DFT results

Ti8Si5C (I-4)
functional: optB88-vdW
D(E) averaged from about 0.4 eV below to about 0.4 eV above E_F: 0.682 states/eV per atom

Al3Ga4NSb6 (R3m, no. 160)
functional: PBEsol
D(E) averaged from about 0.4 eV below to about 0.4 eV above E_F: 0.105 states/eV per atom

Au4Mn (C2/m, no. 12)
functional: r²SCAN
remark: not the ground state
D(E) averaged from about 0.4 eV below to about 0.4 eV above E_F: 0.319 states/eV per atom
ω_max(Γ) of the simulation cell: 163.0 1/cm
maximum atom-resolved spin moment: 4.403 μB
observed: Au4Mn (I4/m): ordered moment 4.15 μB (for Mn, ordered alloy)

Y2Sc2As3S (Cmmm)
functional: WC
D(E) averaged from about 0.4 eV below to about 0.4 eV above E_F: 0.276 states/eV per atom

V6Mo3Ti2Cr (Immm)
functional: PBEsol
D(E) averaged from about 0.4 eV below to about 0.4 eV above E_F: 1.337 states/eV per atom
G_H: 41.96 GPa
Hill Young's modulus E_H: 117.7 GPa
ω_max(Γ) of the simulation cell: 286.5 1/cm
mixing energy relative to V2MoCr and V2MoTi in the Fm-3m structure: 1.700 meV/atom
Voigt-Reuss-Hill Poisson ratio ν_VRH: 0.403

Ga6AlBi7 (R3m), on the lattice of Ga6AlSb7
functional: PBEsol
D(E) averaged from about 0.4 eV below to about 0.4 eV above E_F: 0.082 states/eV per atom

Ti4Si3GeTe4 (I-42m, no. 121)
functional: LDA
D(E) averaged from about 0.4 eV below to about 0.4 eV above E_F: 0.342 states/eV per atom

Y2NO (C2/m, no. 12)
functional: r²SCAN
D(E) averaged from about 0.4 eV below to about 0.4 eV above E_F: 0.249 states/eV per atom

WV2 (C2/m, no. 12)
functional: HSE06
D(E) averaged from about 0.4 eV below to about 0.4 eV above E_F: 0.828 states/eV per atom
ω_max(Γ) of the simulation cell: 323.1 1/cm

Mo4W2C5Si (P3m1, no. 156)
functional: AM05
D(E) averaged from about 0.4 eV below to about 0.4 eV above E_F: 0.346 states/eV per atom

Co2PtNiSi2 (P-4m2)
functional: PBEsol+SOC
D(E) averaged from about 0.4 eV below to about 0.4 eV above E_F: 0.668 states/eV per atom

ordered Co5Si0.5Ge0.5 (Imm2, no. 44)
functional: HISS
remark: doubtful: the cell isn't fully relaxed
D(E) averaged from about 0.4 eV below to about 0.4 eV above E_F: 0.245 states/eV per atom
spin polarization P close to the Fermi level: -12.52 %
maximum atom-resolved spin moment: 2.231 μB
mixing energy relative to Co5Si and Co5Ge in the P-62m structure: 57.44 meV/atom

Sn3Mn4Ba4Ge (I4mm, no. 107)
functional: PBEsol
remark: not the ground state
D(E) averaged from about 0.4 eV below to about 0.4 eV above E_F: 0.845 states/eV per atom
spin polarization P close to the Fermi level: -25.35 %
G_H: 18.80 GPa
Hill Young's modulus E_H: 47.29 GPa
elastic modulus C11: 67.57 GPa
elastic modulus C12: 19.78 GPa

Bi4Sc7Zr (I-42m, no. 121), at the lattice parameters of ZrSc7Sb4
functional: HSE06
D(E) averaged from about 0.4 eV below to about 0.4 eV above E_F: 0.591 states/eV per atom

ordered ZrSe0.75S1.25 (Cm, no. 8), at the lattice parameters of Nb4Se3S5
functional: HSE06+D3(BJ)
D(E) averaged from about 0.4 eV below to about 0.4 eV above E_F: 0.131 states/eV per atom

Pb3Si5Ge8 (R3m, no. 160)
functional: HSE06
D(E) averaged from about 0.4 eV below to about 0.4 eV above E_F: 0.096 states/eV per atom